{"compound": "Li2AuI3", "space_group": "C222", "method": "r2SCAN+rVV10", "dn_avg/dP [10⁻³ per GPa]": 65.90, "max. stress optical coefficient (SOC) [per TPa]": 79.13, "max. AOFM for longitudinal acoustic waves [10⁻¹⁵ s³/kg]": 207, "Brillouin figure (n⁷p²/ρv)_max [10⁻⁹ m² s/kg]": 1544.9}
{"compound": "PbFCl-type zirconium oxide sulfide", "method": "r2SCAN+rVV10", "dn_avg/dP [10⁻³ per GPa]": -0.59, "max. stress optical coefficient (SOC) [per TPa]": 5.84, "max. AOFM for longitudinal acoustic waves [10⁻¹⁵ s³/kg]": 1.30, "Brillouin figure (n⁷p²/ρv)_max [10⁻⁹ m² s/kg]": 144}